Calculated properties

According to MACE-MPA-0 (machine-learned potential), Co$_4$NiSi$_{10}$ in R$\bar{3}$m (+3% shear strain between [1-100] and [0001]) has a strain-induced change in total energy of 2.234 meV per atom and a stress in shear of 1.843 GPa.
According to PET-OMAD-S (machine-learned potential), Hf$_3$Zr$_3$Al$_6$C$_{10}$ in P3m1 (+4.5% biaxial strain in the (11-20) plane, other dimensions held) has a strain-induced change in total energy of 62.90 meV per atom and an average in-plane stress (tensile positive) of 17.05 GPa.
At the r²SCAN level, GaAlP$_2$ in P3m1 (+2% uniaxial strain along [1-100]) shows a strain-induced change in total energy of 3.613 meV per atom and an applied uniaxial stress (σ > 0 for tension) of 2.837 GPa.
According to PBEsol, In$_4$PSb$_3$ in Pmm2 (+1.2% uniaxial strain along [001]) has a strain-induced change in total energy of 0.591 meV per atom and an applied uniaxial stress (σ > 0 for tension) of 0.495 GPa.
At the MACE-MPA-0 (machine-learned potential) level, TmN in Fm-3m (+3.6% shear strain between [001] and [110]) shows a strain-induced change in total energy of 7.535 meV per atom and a stress in shear of 4.877 GPa.
According to PET-OMAD-S (machine-learned potential), alpha-Zn$_3$P$_2$ in P4$_2$/nmc (-0.8% biaxial strain in the (001) plane) has a strain-induced change in total energy of 0.761 meV per atom and an average in-plane stress (tensile positive) of -0.860 GPa.
At the vdW-DF-cx level, Zn$_2$PBr in R3m (+1.12% shear strain between [11-20] and [1-100]) shows a strain-induced change in total energy of 0.243 meV per atom and a stress in shear of 0.295 GPa.
According to PET-OMAD-S (machine-learned potential), InGa3Al4N8 in Cm (+1.5% uniaxial strain along [001], other dimensions held) has a strain-induced change in total energy of 2.522 meV per atom and an applied uniaxial stress (σ > 0 for tension) of 4.698 GPa.
At the r²SCAN level, SnGe$_3$S$_4$ in C2/m (-3% biaxial strain in the (001) plane, other dimensions held) shows a strain-induced change in total energy of 19.99 meV per atom and an average in-plane stress (tensile positive) of -5.221 GPa.
At the PBEsol level, Y$_6$ScGaN$_8$ in P2/m (+2.4% biaxial strain in the (001) plane) shows a strain-induced change in total energy of 17.50 meV per atom and an average in-plane stress (tensile positive) of 8.505 GPa.
According to MEAM (force field), PtCu5 in Cmmm (+2% uniaxial strain along [001]) has a strain-induced change in total energy of 1.127 meV per atom and an applied uniaxial stress (σ > 0 for tension) of 1.508 GPa.
According to r²SCAN, Mg$_2$CdZnO$_4$ in C2/m (+1% biaxial strain in the (100) plane) has a strain-induced change in total energy of 1.998 meV per atom and an average in-plane stress (tensile positive) of 2.988 GPa.